bare, unpassivated (100) MgO, surface O atom (bonded to H and 5 Mg; donating 2 H bonds to O; 0.2 Å above the adsorbate-free surface's top heavy atom) beside reacted acetylacetone (enol) (split into C5H7O2 (on Mg) and H (on O)), areal coverage of 0.71 per square nanometer / r2SCAN+rVV10 (remark: other products may be lower) / O-H bond distance: 0.98 Å / shortest O–Mg bond length: 2.14 Å / longest O–Mg bond: 2.33 Å / shortest donated H-bond distance d(H···O): 2.04 Å
amorphous ZrF4, reaction Zr* + 4 F* + 4 HCl(g) → Zr vacancy + ZrCl4(g) + 4 HF(g) at a top Zr atom (originally bonded to 6 F), 1.39 nm² cell / rev-vdW-DF2//r2SCAN+rVV10 (remark: r2SCAN+rVV10 missed its lab check on which materials etch; one site of one small amorphous model) / ΔE_overall per atom removed: 3.28 eV
oxygen vacancy (V_O) in amorphous indium gallium oxide with In:Ga = 1:1, structure 3, 180 atoms per cell, EF = EC, μ = ½E(O2) / HISS (remark: a learned potential made the glass; not checked against measurements) / formation energy of the energetically most favourable site, charge 0: 2.86 eV
wurtzite AlN with 33.3% In on the cation sublattice, film orientation (0001), 0% biaxial strain, single quasi-random Al32In16N48 supercell, mono-domain / r2SCAN+rVV10 (remark: not checked against measurements) / stiffness coefficient C11: 328 GPa / stiffness coefficient C12: 130 GPa / stiffness coefficient C13: 105 GPa / stiffness coefficient C33: 333 GPa / stiffness coefficient C44: 89 GPa
amorphous In-Ga-Zn oxide (In:Ga:Zn = 3:2:1), O atom (bonded to 3 In and 1 Ga; 3.09 Å from the defect) at an O vacancy (charge 0; the missing O was bonded to 2 In and 2 Ga; nearest metals In at 1.9 Å, Ga at 2.2 Å, In at 2.3 Å, Ga at 2.4 Å and In at 2.9 Å) / HSE06 on r2SCAN geometries (remark: such values missed their lab check; a learned potential made the glass) / ¹⁷O QCC (C_Q): 2.35 MHz
gas-phase reaction Si(nPr)(OMe)3 + H2O → Si(nPr)(OH)(OMe)2 + MeOH / r2SCAN-D4//PBE0-D3(BJ) (remark: not checked against measurements; the barrier from the reactants' complex may be much higher) / enthalpy of activation at 298 K (one step, relative to separated reactants): 82.9 kJ/mol
H2O adsorbed on fluorinated anatase TiO2(101), with 5.2 terminal F and 5.2 bridging F per nm², molecular adsorption, coverage 0.86 nm⁻² / r2SCAN+rVV10 / substrate deformation energy E_def,sub: 0.84 eV / energy cost of distorting the adsorbate from its free geometry to its adsorbed geometry: 0.01 eV / interaction energy between the deformed adsorbate and the deformed surface: -1.24 eV / ΔEc,nl on adsorption (nonlocal dispersion term): -0.13 eV / change in zero-point energy upon adsorption: 0.12 eV / highest adsorbate harmonic frequency: 3793 cm-1
bare, unpassivated (10-10) AlN, surface Al atom (bonded to 3 N; 0.9 Å below the adsorbate-free surface's top heavy atom) beside reacted NF3 (split into N (on N) and 3 × F (on Al)), areal coverage of 1.08 per square nanometer / r2SCAN ΔSCF on r2SCAN+rVV10 geometries (remark: its lab check passed, but had no case like this; its calibration, in a metal, may not carry over; other products may be lower) / Al 2p3/2 binding energy (referenced to the vacuum level of the adsorbate-free surface, calibrated to one measured line): 78.23 eV
AlN, layered hexagonal, buckling suppressed by constraint, Lu dopant on 16.7% of cation sites, Al40Lu8N48 SQS supercell, one configuration, coherent with wurtzite (0001) at -3% biaxial strain / HSE06 on r2SCAN+rVV10 geometries (remark: this method missed its lab check) / calculated E_gap (counting any defect levels): 3.96 eV
the gas-phase dissociative ionization e⁻ + SnOBr → SnBr + O⁺ + 2 e⁻ / PBE0-D3(BJ)//ωB97X-D3(BJ) (remark: not checked against measurements) / reaction threshold energy from thermochemistry at 0 K: 17.16 eV
tetragonal (P42/nmc) HfO2 with Tb on 12.5% of the cation sites and compensating vacancies on 3.12% of the O sites, stress-free, one quasi-random Hf28Tb4O62 cell / r2SCAN+rVV10 (remark: the tetragonal cell is distorted, and is tetragonal only on average) / V/N_cation: 33.53 Å3
the gas-phase dissociative ionization e⁻ + CrO2H2 → Cr(O)H2 + O⁺ + 2 e⁻ / B2GP-PLYP-D3(BJ)//ωB97X-D3(BJ) (remark: not checked against measurements; the double hybrid and the other functionals disagree; spin-contaminated) / reaction threshold energy from thermochemistry at 0 K: 19.82 eV
borophosphosilicate glass with three B and two P to 14 Si (modelled as Si28B6P4O75), reaction P-O + H2 → P-H + H-O of one molecule with one P-O bond, at one 1.56 Å bond picked for a low transition state, with the attacked P bonded to 4 O, and the leaving O to 1 P and 1 Si at an angle of 152° to the bond, at the transition state / r2SCAN+rVV10 (remark: the glass is a bond-switching model; other bonds change too; the highest of 3 saddles; the H passes by way of another atom; a higher saddle may lie on the way) / P(attacked)–O(leaving) distance: 1.62 Å / distance between the attacked P and the attacking H of the molecule: 1.76 Å / distance between the molecule's attacking and transferred hydrogen atoms: 2.03 Å / distance between the leaving-group oxygen and the transferring hydrogen: 3.29 Å
one molybdenum adatom on a 1×1 commensurate niobium overlayer two atomic layers thick on W(110) / r2SCAN+rVV10 (remark: this method missed its lab check on metal adatoms; the added element's arrangement is assumed) / Eb of the adatom relative to the free atom (negative = bound): -3.740 eV
polar Pca2₁ HfO2 with cation-site fractions of 12.5% La and 12.5% Nb, stress-free, one Hf24La4Nb4O64 SQS, homogeneous ferroelectric reversal, oxygen shifting across the cation planes via the Pbcm phase / r2SCAN+rVV10 / mean anion–cation relative displacement: 0.733 Å / Z* of an anion averaged over its travel: -2.02 e
NiAl (space group Pm-3m), Mn substituting for Ni at the (112) antiphase boundary, fault vector 1/2[11-1] / RPBE on r2SCAN geometries (remark: not checked against measurements) / E_seg at the site nearest the fault plane, negative for binding: -0.426 eV
5-layer stack of BN in Ab Bc Ca Ac Cb stacking, stacking listed bottom to top, anions in uppercase / DFT (LDA) (remark: not checked against measurements) / VB edge position relative to E_vac on the upper side: -5.687 eV / E_CBM w.r.t. the vacuum above the top surface: -1.861 eV
single molybdenum solute atom on a substitutional site 2.1 Å below the (111) surface of copper / RPBE on rescaled rev-vdW-DF2 geometries (remark: the same calculation in rev-vdW-DF2 missed its lab check on pure metals) / substitution energy E_sub (Mo on the Cu site, elemental solid reference states): 1.89 eV / solute segregation energy (zero at the corresponding site 4.1 Å deep, negative where this site is more stable): 0.09 eV
gas-phase dissociative ionization e⁻ + HfMe(OMe) → Hf(OMe) + CH3⁺ + 2 e⁻ / PBE0-D3(BJ)//ωB97X-D3(BJ) (remark: not checked against measurements) / reaction threshold energy from thermochemistry at 0 K: 12.85 eV
a-HfO2 with OH coverage of 6.7 nm⁻², surface Hf atom (bonded to 6 O, and to N of the adsorbate; 3.0 Å below the adsorbate-free surface's top heavy atom) beside reacted Hf(NMe2)4 (turned into C8H25HfN4 (with H from the slab, on Hf and O)), areal coverage of 0.84 per square nanometer / PBEsol ΔSCF on r2SCAN+rVV10 geometries (remark: its lab check passed, but had no case like this; one small patch, and a learned potential made the glass; its calibration, in a metal, may not carry over; other products may be lower; less sure for a transition metal in a compound) / Hf 4f7/2 binding energy (referenced to the vacuum level of the adsorbate-free surface, calibrated to one measured line): 20.61 eV
+2 charged peroxide defect (self-trapped holes) in amorphous indium gallium zinc oxide (In:Ga:Zn = 2:3:1), within a few Å of an O atom contributing to the VBM, initially threefold coordinated by Ga (1.80, 1.90, 2.01 Å), electron chemical potential at the CBM, perfect film as reference / HSE06 (relaxed in HSE06) (remark: a learned potential made the glass; not checked against measurements, and a related check on crystals missed; one site in one model) / ΔEf (charge +2): 4.08 eV
the gas-phase dissociative electron attachment e⁻ + Me-amd → CH3NC(CH3)NCH2⁻ + H, parent molecule: the neutral radical of the N,N'-dimethylacetamidinato ligand / PBE0-D3(BJ)//ωB97X-D3(BJ) (remark: not checked against measurements) / reaction threshold energy from thermochemistry at 0 K: 1.58 eV
the gas-phase dissociative electron attachment e⁻ + BCl2Br → BCl2 + Br⁻ / CCSD(T)//ωB97X-D3(BJ) (remark: not checked against measurements) / reaction threshold energy from thermochemistry at 0 K: 0.97 eV
HfZrO4 (space group Pc), Mn_Hf, chemically ordered alloy, most stable configuration at every charge state / DD-r2SCAN (remark: not checked against measurements) / V_rel (q = -2, EF = VBM): 4.7 Å3 / Ω_rel for q = -2 with EF at the conduction-band minimum: 0.4 Å3